Computed values

1. Rh2TeBr5 (C2/m): an optimally tuned hybrid (PBE-based) tuned amount of Fock exchange in the short range 34.4 %, WF spread Ω for the orbital used to tune the hybrid 1.77 Å²
2. Hg2SiO4 (I41/a): an optimally tuned hybrid (PBE-based) tuned amount of Fock exchange in the short range 29.4 %, WF spread Ω for the orbital used to tune the hybrid 0.93 Å²
3. InSn2I4Cl (Fmm2): an optimally tuned hybrid (PBE-based) tuned amount of Fock exchange in the short range 35.6 %, WF spread Ω for the orbital used to tune the hybrid 3.03 Å²
4. elpasolite cesium sodium yttrium fluoride: an optimally tuned hybrid (PBE-based) tuned amount of Fock exchange in the short range 43.0 %, WF spread Ω for the orbital used to tune the hybrid 1.33 Å²